{"formula": "Sc2SnH2", "sg": "I4/mmm", "xc": "r2SCAN meta-GGA", "energy of formation [eV/atom]": -0.73}